First-principles data

Formula & Space group & Case & Theory & Remark & Result \\
\hline
K2NaP & F-43m & - & HSEsol & - & calculated band gap 1.52 eV \\
Na3AuI2 & I4/mmm & - & DFT (PBEsol) & without LO-TO splitting & highest zone-center phonon 158 cm⁻¹ \\
Au4Al3 & I4/mmm & under +1.8% shear between [110] and [001] & EAM (force field) & doubtful: it relaxed to a cell whose proportions differ from the given one's by over 8% & lowest optical phonon at the zone centre (negative if imaginary) 40.50 cm⁻¹ \\
Sc2AlN3 & Cmcm & - & HSE06 hybrid DFT & - & volume 10.4 Å³ per atom \\
Ru3Al & Fm-3m & - & TM & - & density of states within about 0.2 eV of the Fermi level 0.842 states/eV per atom; mean Fermi velocity 2.414 10⁵ m/s; spin polarisation near the Fermi level -14.66 %; largest spin moment on one atom 0.948 μB \\
HfIrCuAl & Imm2 & - & r2SCAN meta-GGA & - & volume 15.3 Å³ per atom \\
Sn3As2SeS5 & P1 & - & DFT (PBEsol) & - & highest zone-centre vibration of the computed cell 344.6 cm⁻¹; energy of mixing from Sn3As2S6 and Sn3As2Se6 in the P-3 structure 0.369 meV/atom \\
In2Ga3As4Sb & Cm & - & HSE06 hybrid DFT & - & electron effective mass 0.04 electron masses \\
Cu2ZnGeSe2Te2 & Fmm2 & on the lattice of Cu2CdGeSe2Te2 & r2SCAN meta-GGA & - & density of states within about 0.2 eV of the Fermi level 0.095 states/eV per atom \\
Cd3Mg2STe4 & R3m & - & DFT (PBEsol) & - & electron effective mass 0.10 electron masses \\
WNbRuCu & P2/m & - & DFT (PBEsol) & - & lowest optical phonon at the zone centre (negative if imaginary) 72.71 cm⁻¹ \\
NbBTe & R-3m & - & DFT-LDA & - & density of states within about 0.2 eV of the Fermi level 0.183 states/eV per atom \\
Pb2SiGe3 & P3m1 & - & MS-PBEl & - & density of states within about 0.4 eV of the Fermi level 0.136 states/eV per atom \\
HfHgCu4 & F-43m & - & HSE06 hybrid DFT & - & longitudinal speed of sound in a polycrystal 4.393 km/s; transverse speed of sound in a polycrystal 2.452 km/s; elastic Debye temperature 334.1 K \\
TaVRh2 & P4/mmm & - & r2SCAN+SOC & - & volume 14.5 Å³ per atom \\
CuSnBi & F-43m & - & GAM & - & bulk modulus 46 GPa \\
BaNi3Li2 & P6/mmm & - & rev-vdW-DF2 & - & volume 15.7 Å³ per atom \\
In3GaAsSb3 & R3m & - & PET-OMat-S (machine-learned potential) & - & lowest optical phonon at the zone centre (negative if imaginary) 26.19 cm⁻¹; mean lattice thermal conductivity at 300 K 8.083 W/(m K); lattice thermal conductivity across the c axis at 300 K 8.563 W/(m K); mean lattice thermal conductivity at 300 K with a single isotope of each element 8.122 W/(m K) \\
BaCd4La & F-43m & - & HSE12 & - & volume 28.4 Å³ per atom \\
SrCaAsCl & R3m & - & DD-r2SCANH & - & calculated smallest direct gap 2.593 eV \\
AgSnSb2 & Cmmm & - & r2SCAN meta-GGA & - & formation energy 0.14 eV per atom \\
Sr2CrWO6 & I4/m & - & HSE06 hybrid DFT & - & calculated band gap 0.00 eV \\
PdTe2 & P-3m1 & -2.25% uniaxial strain along [0001] & DFT-LDA & - & density of states within about 0.2 eV of the Fermi level 0.479 states/eV per atom; mean Fermi velocity 6.768 10⁵ m/s; energy relative to the unstrained cell 2.208 meV/atom; uniaxial stress, positive in tension -1.349 GPa \\
BaCaZn2Pb2 & P-3m1 & - & HSEsol & - & bulk modulus 40 GPa \\
SiGe5 & Imm2 & - & SevenNet-0 (machine-learned potential) & - & volume 23.0 Å³ per atom \\
La2PdTe & R-3m & - & PET-OMat-S (machine-learned potential) & - & volume 31.5 Å³ per atom \\
Ge3Si5 & P-4m2 & +2.4% biaxial strain in the (110) plane & DFT (PBEsol) & - & lattice constant a 3.913 Å; lattice constant c 11.26 Å; density 3.455 g/cm³; mean distance to the nearest neighbour 2.405 Å; shortest distance from Si to its first shell of neighbours 2.386 Å; longest distance from Si to its first shell of neighbours 2.420 Å \\
In3PAs2 & I-4m2 & - & mBJ & - & hole mass (harmonic mean over directions) 0.150 m_e \\
Sc2ZnSnN4 & Pm & - & MACE-MPA-0+D3(BJ) (machine-learned potential) & - & volume 13.8 Å³ per atom \\
Hf2ZrTiO8 & Cmm2 & (001)-plane biaxial strain: +2.4% & DFT (PBEsol) & - & volume 12.4 Å³ per atom \\
WIr2Rh & Cmcm & - & DFT-LDA & - & density of states within about 0.4 eV of the Fermi level 0.633 states/eV per atom \\
ZrPt3Si2 & P6/mmm & on the lattice of ZrCo3Si2 & HISS & - & calculated band gap 0.00 eV \\